Calculated properties

When KCuZrTe3 [P21/m] is calculated with r²SCAN+rVV10, the NN Cu–Te separation is 2.60 angstrom, the NN Zr–Te separation is 2.83 angstrom and the NN K–Te separation is 3.45 angstrom.
We ran r²SCAN on V4ReRu [P4/mmm, no. 123] and found that its reflectivity at 450 nm is 60 %, its reflectivity at 550 nm is 60 %, its reflectivity at 633 nm is 57 % and its reflectivity at 650 nm is 57 %.
When LaMg4Ni2 [P42/mnm, no. 136] is calculated with r²SCAN, the magnitude of CQ(Mg) is 6.71 MHz, the highest Mg NQR frequency is 1.93 MHz, the electric field gradient (EFG) Vzz at nickel nuclei is -3.75 ×10²¹ V/m², the EFG asymmetry parameter η at the Ni site is 0.59, the magnitude of CQ(Ni) is 14.7 MHz and the highest Ni NQR frequency is 7.76 MHz.
When FeON [I4/mmm, no. 139] is calculated with r²SCAN, the electric field gradient (EFG) Vzz at nitrogen nuclei is -4.04 ×10²¹ V/m², the EFG asymmetry parameter η at the N site is 0.17, the magnitude of CQ(N) is 2.00 MHz and the highest N NQR frequency is 1.58 MHz.
When Y2FeSi [Amm2, no. 38] is calculated with r²SCAN, the average Bader charge of Y is 1.51 e, the average Bader charge of Fe is -1.22 e and the average Bader charge of Si is -1.79 e.
When MgGa [Pmma, no. 51] is calculated with r²SCAN, the hyperbolic bandwidth is 0.00 eV and the average interband ε₂ between 800 and 2500 nm is 53.
We ran r²SCAN+rVV10 on Na2TcI8 [C2/m, no. 12] and found that its electron m* at 16° relative to the a axis is 6.7 mₑ, its electron effective mass along b is 24 mₑ and its electron effective mass at 16° from the normal to the ab plane is 27 mₑ.
We ran r²SCAN on BaPd2As2 [P4/nmm, no. 129] and found that its NN Pd–As separation is 2.56 angstrom and its NN Ba–As separation is 3.40 angstrom.
We ran r²SCAN+rVV10 shifted to the HSE06 gap on C8H8CuN10O4 [P21/c] and found that its refractive index in the long-wavelength limit is 1.75, its clamped-ion dielectric permittivity ε(∞) is 3.07, its refractive index n (λ = 589 nm) is 1.79, its optical birefringence (λ → ∞) is 0.283, its Δn(589 nm) is 0.307 and its Vd is 31.
We ran r²SCAN on RhPd3 [I4/mmm, no. 139] and found that its imaginary part of the interband dielectric function at 3 eV is 11 and its imaginary part of the interband dielectric function at 5 eV is 4.9.
We ran r²SCAN+U on TlMnInF6 [P-31c, no. 163] and found that its electron effective mass m* is 0.63 mₑ.
We ran r²SCAN+rVV10 on Sr4AsBr5 [C2/m, no. 12] and found that its occupation n_4s per As atom is 1.8, its barycentre of the filled part of the As 4s band referenced to the valence band edge Ev is -8.74 eV, its occupation n_4p per As atom is 5.0, its barycentre of the filled part of the As 4p band referenced to the valence band edge Ev is -0.62 eV, its occupation n_4p per Br atom is 5.7 and its barycentre of the filled part of the Br 4p band referenced to the valence band edge Ev is -3.67 eV.